Zn3Se2Te (P6_3mc) by MACE-MPA-0 (machine-learned potential) -> formation energy -0.62 eV per atom
ZnCd7S2Se4Te2 (Imm2) by r2SCAN -> formation energy -0.68 eV per atom
K3Na3Nb8P5O35 (R32) by TM (remark: doubtful: it includes the strain energy of another functional's geometry) -> formation energy -2.58 eV per atom
CaSn4Se6 (Cmm2) by r2SCAN (remark: doubtful: it includes the strain energy of another functional's geometry) -> formation energy -0.67 eV per atom
HfZrGe (P-62m) by rVV10 (remark: doubtful: it includes the strain energy of another functional's geometry) -> formation energy -0.55 eV per atom
LaCO3F (P-62m) by r2SCAN -> formation energy -2.97 eV per atom
VPd7 (I4/mmm) by SevenNet-l3i5 (machine-learned potential) -> formation energy -0.16 eV per atom
Sc3CuO (Cmcm) by r2SCAN -> formation energy -1.44 eV per atom